DFT results

InSc5N6 (C2/m, monoclinic) (biaxially strained by +2% in the (001) plane) was studied in GGA-PBEsol, where its cell volume per atom equals 11.7 Å^3/atom.

CrV4N5 (I4/m, tetragonal) was studied in r²SCAN, where its cell volume per atom equals 8.8 Å^3/atom.

wurtzite ZnSe (P63mc) was studied in HSE06@PBE, where its theoretical energy band gap equals 2.17 eV. Experimentally, ZnSe (P63mc) has a band gap of 2.8 eV (wurtzite, 0 K, direct).

Within PBEsol+D3, a two-dimensional crystal of As2Te3 is found to have an electron affinity (EA) of 3.72 eV.

Within GGA-PBEsol, ordered Ga0.4Al0.6As (R3m, rhombohedral) (remark: without LO-TO splitting) is found to have a top zone-centre optical mode of 378 cm⁻¹.

rock-salt NiO (biaxially strained by -0.8% in the (110) plane) was studied in GGA-PBE (remark: not the ground state), where its electronic density of states near the Fermi level (within about 0.2 eV) equals 0.549 states/eV per atom, its mean Fermi velocity ⟨vF⟩ equals 2.911 10⁵ m/s, its electron spin polarization in an energy window around EF equals 8.94 % and its largest on-site spin moment equals 1.458 Bohr magnetons. In experiments on unstrained NiO (Fm-3m), the ordered moment is 1.81 μB (single crystal, for Ni, form factor extrapolated to Q = 0, neutron diffraction).

Within SCAN, Hg3Sb (Pmmm, orthorhombic) (at 4 GPa) is found to have an electronic density of states near the Fermi level (within about 0.2 eV) of 0.392 states/eV per atom and a mean Fermi velocity ⟨vF⟩ of 9.661 10⁵ m/s.

Rb4SnS4 (P-43m) was studied in PBE0@PBE, where its theoretical energy band gap equals 3.91 eV.

Within GGA-PBEsol, MnP-type NiSi is found to have a maximum first-shell bond length around nickel of 2.662 Å.

Within MACE-MPA-0 (machine-learned potential), V3Ti3GeSi2 (P-62m, hexagonal) is found to have a shear modulus (VRH average) of 79.31 GPa, a VRH-averaged elastic modulus E of 201.1 GPa, a c11 of 237.5 GPa, a c12 of 102.0 GPa, a c13 of 102.4 GPa and a c33 of 212.3 GPa.

ordered Na0.6Li0.4F (R-3m, rhombohedral) (under uniaxial strain of +3% in the [0001] direction) was studied in GGA-PBE, where its electron band mass equals 0.67 m_e.

Within SevenNet-0 (machine-learned potential), Fe4MnNb (P6_3mc, hexagonal) is found to have a c44 of 50.37 GPa, a Poisson's ratio (Hill) of 0.330, a longitudinal wave speed cL in a polycrystal of 5.117 km s⁻¹, a transverse acoustic velocity vT in polycrystalline form of 2.579 km s⁻¹ and a Debye temperature (elastic) of 371.6 K.